According to dielectric-dependent PBE0, the interface between a-SrO and InAlAs₂ (remark: a learned potential made the glass; this method failed its lab check) has a calculated insulator gap of 4.125 eV.
At the r2SCAN+rVV10 level, Ibam SiSe2(110) on Pnma SrHfO3(010) shows a work of separation of 0.35 J/m², a shortest distance across of 2.98 Å and an interface dipole of -0.30 eV.
According to DFT (r2SCAN), the YRh₂/AlGaN₂(101̄0) contact has an interface energy of 0.91 J/m².
At the r2SCAN+rVV10 level, 2L-InOCl shows a work of separation of 0.205 J/m², a shear stiffness of 17.9 GPa/nm and a gap between the layers' outermost nuclei of 2.492 Å.
According to HSE06 + SOC, the ZnO/Mg₀.₃₁₂₅Cd₀.₀₆₂₅Zn₀.₆₂₅O heterojunction on ZnO(0001) (remark: this method failed a lab check: barrier for holes) has a hole barrier from the first layer into the second of 0.138 eV.
According to r2SCAN+rVV10 with HSE06 band edges, MgTi₂O₅(110) (Cmcm) covered by 4H SiC(112̄0) has a valence offset (film less substrate) of 2.83 eV and a conduction offset (film less substrate) of 1.52 eV.
According to DFT (r2SCAN), the BaGe/GaAs(110) contact has an interface energy of -0.44 J/m².
At the r2SCAN with HSE06 band edges level, the Lu₅Si₃/Si(001) contact, with Be segregated at the interface (remark: this method failed its lab check) shows an electron barrier of 0.27 eV and a hole barrier of 0.85 eV.
According to DFT (r2SCAN), the Ta₅Si₃/Si(001) contact, with Ge segregated at the interface has an interface energy of 1.62 J/m².
According to r2SCAN+rVV10 with HSE06 band edges, the interface between Rh(001) and zircon-type HfSiO₄(100) has an electron barrier of 3.01 eV.
According to r2SCAN+rVV10, P42/nmc ZrO2(100) on P42/mnm CoF2(100) has a work of separation of 1.37 J/m², a shortest distance across of 1.83 Å and an interface dipole of -1.41 eV.
According to r2SCAN+rVV10 with HSE06 band edges, KTaO₃(110) (Pm3̄m) covered by BaHCl(101) (P4/nmm) has a valence offset (film less substrate) of 0.85 eV and a conduction offset (film less substrate) of 1.86 eV.
According to DFT (r2SCAN), the Re₂P/6H-SiC(0001̄) contact has an interface energy of 1.88 J/m².
At the r2SCAN+rVV10 level, Pbcn W2C(101) on R-3m RbErO2(0001) (remark: this method failed a lab check: work of separation) shows a work of separation of 0.45 J/m².
According to r2SCAN with HSE06 band edges, the CoAs/Si(001) contact (remark: this method failed its lab check) has an electron barrier of 0.64 eV and a hole barrier of 0.48 eV.
At the hybrid DFT (HSE06) level, S in place of As at the interface of Ag(110) on GaAs(110) (2.2×10¹⁴ per cm²) (remark: a lone dopant may differ; an idealized interface; the same calculation in r2SCAN failed its lab check on Si and Ge) shows a shift of the electron barrier (doped less clean) of -0.02 eV.